First-principles data

Calculations on trigonal Y₃Ga₅SnO₁₄ (#150) with DFT (r2SCAN) yield a volume of 12.3 Å³ per atom. Calculations on the 119Sn Mössbauer spectrum of rhombohedral SnSb₂Te₄ (#166) with r2SCAN+rVV10 yield an isomer shift against CaSnO3 or SnO2 (Sn) of 3.44 mm/s, a quadrupole splitting (Sn) of -0.02 mm/s, a field gradient Vzz (Sn) of 0.27 ×10²¹ V/m² and a field gradient's asymmetry (Sn) of 0.00. Calculations on rhombohedral RbTlB₂Br₈ (#148) with r2SCAN+rVV10 shifted to the HSE06 gap yield a refractive index at long wavelengths of 1.85, an electronic permittivity of 3.44, a refractive index at 589 nm of 1.89, a birefringence at long wavelengths of 0.000, a birefringence at 589 nm of 0.001 and a Abbe number of 32. With DFT (r2SCAN), we obtain for hexagonal Y₆MnGa₂ (#189) a volume of 26.9 Å³ per atom. Calculations on monoclinic K₂Sc₂NpS₆ (#12) with r2SCAN+rVV10 yield a mean electron mass of 4.40 electron masses. Calculations on rhombohedral Cs₂U₃HfO₁₂ (#166) with hybrid DFT (HSE06) yield a calculated least direct gap of 3.72 eV, a calculated band gap with spin-orbit coupling of 3.17 eV and a calculated least direct gap with spin-orbit coupling of 3.22 eV. Calculations on LuIn(BO3)2 (R-3) with DFT (r2SCAN) yield a distance to the next valence band of 0.27 eV. Calculations on CuMgP4O12 (C2/c) with r2SCAN+U yield a volume of 11.7 Å³ per atom. Calculations on tetragonal VOF₃ (vanadium oxytrifluoride) (#76) with r2SCAN + SOC yield a r2SCAN gap with the coupling of 3.53 eV. Calculations on Cs7Ni4F15 (P21/c) with r2SCAN+U yield a largest spin moment within a sphere of 1.73 μB and a best other order less best altermagnet of -5.2 meV per magnetic atom. Calculations on trigonal CuI (copper(I) iodide) (#156) with r2SCAN+rVV10 yield a mean Bader basin volume (Cu) of 14.4 Å³ and a mean Bader basin volume (I) of 37.9 Å³. With DFT (r2SCAN), we obtain for hexagonal GdAgO₂ (#194) a volume of 17.2 Å³ per atom. Calculations on La2MgVO6 (P21/c) with r2SCAN+U yield an energy above hull of 0.0 meV/atom and a density of 6.21 g/cm³. Calculations on monoclinic BaBiO(AsO₄) (#12) with DFT (r2SCAN) yield an electrons per atom (filled shells, Ba 5p) of 5.9, a band centre from the valence band top (filled shells, Ba 5p) of -9.93 eV, an electrons per atom (filled shells, Bi 6s) of 1.7, a band centre from the valence band top (filled shells, Bi 6s) of -7.92 eV, an electrons per atom (filled shells, Bi 6p) of 1.4 and a band centre from the valence band top (filled shells, Bi 6p) of -3.00 eV. Calculations on tetragonal Cu₅SnAs (#123) with DFT (r2SCAN) yield a shear modulus of 31.6 GPa, a Young's modulus of 86.9 GPa, a Poisson ratio of 0.38, a density of 8.33 g/cm³, a hydrostatic bulk modulus of 118 GPa and a universal anisotropy index of 1.0. Calculations on Sr3Au3In8 (C2/m) with DFT (r2SCAN) yield a plasma frequency of 3.64 eV, a rms Fermi velocity of 6.37 ×10⁵ m/s, a resistivity times mean free path of 24.7 ×10⁻¹⁶ Ω m², a lowest plasma frequency of 3.14 eV, a highest plasma frequency of 4.41 eV and a resistivity times mean free path along best axis of 17.4 ×10⁻¹⁶ Ω m². With DFT (r2SCAN), we obtain for orthorhombic Nd₂Zn₅Pb (#63) a mean Bader basin volume (Nd) of 21.4 Å³, a mean Bader basin volume (Zn) of 18.2 Å³ and a mean Bader basin volume (Pb) of 33.4 Å³. Calculations on tetragonal Zr₄In₂N (#141) with DFT (r2SCAN) yield a reflectance (450 nm) of 49 %, a reflectance (550 nm) of 54 %, a reflectance (633 nm) of 53 % and a reflectance (650 nm) of 52 %. With r2SCAN + SOC, we obtain for V2Pd9Pt (P4/mmm) a magnetic anisotropy constant of 0.22 MJ/m³ and a magnetic anisotropy energy of 0.12 meV per magnetic atom. Calculations on triclinic K₂FeSnCl₆ (#2) with r2SCAN+U+rVV10 yield a distance to the next valence band of its spin of 0.23 eV. Calculations on monoclinic IrPt₅Zn₆ (#10) with DFT (r2SCAN) yield an interband ε2 (0.5 eV) of 28, an interband ε2 (0.75 eV) of 20, an interband ε2 (1 eV) of 19, an interband ε2 (1.25 eV) of 17, an interband ε2 (1.5 eV) of 16 and an interband ε2 (2 eV) of 14. With DFT (r2SCAN), we obtain for monoclinic La₂Cu₇Zn₃ (#10) a mean Bader basin volume (La) of 21.6 Å³, a mean Bader basin volume (Cu) of 15.0 Å³ and a mean Bader basin volume (Zn) of 15.7 Å³. Calculations on tetragonal LaBiOS₂ with r2SCAN shifted to the HSE06 gap + SOC yield a refractive index at 589 nm (across c) of 4.09 and a refractive index at 589 nm (along c) of 3.15. With DFT (r2SCAN), we obtain for Pd3Ge (Pm-3m) a colour CIELAB (L*) of 86, a colour CIELAB (a*) of -1, a colour CIELAB (b*) of 2 and a colour CIELAB (C*) of 2. Calculations on monoclinic K₂Ag₂SrCl₆ (#12) with r2SCAN+rVV10 yield an energy of formation of -1.80 eV per atom. With DFT (r2SCAN), we obtain for tetragonal Sr₂NiPd₃Ga₄ (#115) a states at the Fermi level of 0.50 per eV per atom. Calculations on trigonal CsAgPdBr₆ (#149) with r2SCAN + SOC yield a valence spin splitting of 21 meV and a conduction spin splitting of 1 meV. Calculations on CaMg2Al2 (I4/mmm) with DFT (r2SCAN) yield a permittivity at 633 nm (ε1) of -10 and a permittivity at 633 nm (ε2) of 15. With r2SCAN+rVV10, we obtain for monoclinic KTl₃In₂Cl₆ (#12) a nearest neighbours (K–Cl) of 3.08 Å, a nearest neighbours (In–Cl) of 3.14 Å and a nearest neighbours (Tl–Cl) of 3.14 Å. Calculations on LaIn2Ge2 (P-3m1) with DFT (r2SCAN) yield an interband ε2 (3 eV) of 18 and an interband ε2 (5 eV) of 7.0. Calculations on ScCu6Si2 (P4/mmm) with DFT (r2SCAN) yield a nearest neighbours (Si–Si) of 2.29 Å, a nearest neighbours (Cu–Si) of 2.31 Å, a nearest neighbours (Cu–Cu) of 2.50 Å and a nearest neighbours (Sc–Si) of 2.94 Å. Calculations on monoclinic C₅H₄NBr₃ (#12) with r2SCAN+rVV10 yield an electrons per atom (filled shells, C 2p) of 2.5, a band centre from the valence band top (filled shells, C 2p) of -5.79 eV, an electrons per atom (filled shells, H 1s) of 0.6, a band centre from the valence band top (filled shells, H 1s) of -6.86 eV, an electrons per atom (filled shells, N 2p) of 3.2 and a band centre from the valence band top (filled shells, N 2p) of -7.09 eV.